DFT results

Task: estimate the rVV10 result for tetragonal CS₂ in P4₂/mnm (+2.25% isotropic strain within the (001) plane) (remark: doubtful).
Answer: electron effective mass m* 1.04 m₀

Task: estimate the r2SCAN+D4+SOC result for rhombohedral In₃Se₄ in R3̄m (remark: doubtful: it includes the strain energy of another functional's geometry).
Answer: formation energy from the elements -0.66 eV/atom

Q: What does DFT-LDA give for rhombohedral Ta₃Nb₄ in R3m (remark: doubtful: it includes the strain energy of another functional's geometry)?
A: The formation energy from the elements is 0.02 eV/atom.

Task: estimate the DFT (PBEsol) result for CrMn3P4 in Pm.
Answer: lattice parameter along the a axis 5.239 Å, length of lattice vector b 2.957 Å, lattice constant c 5.868 Å, volumetric mass density 6.224 g/cm3, mean NN distance 2.258 Å and conventional-cell β 90.05 °